Computed values

## ordered InSe0.5S0.5 in R3m, isolated sheet, 4-layer slab
HSE06@PBE results
calculated minimum direct band gap: 1.390 eV

## cubic strontium difluoride (110) surface, thickness t = 10.2 Å
HSE06@PBE results
calculated minimum direct band gap: 7.471 eV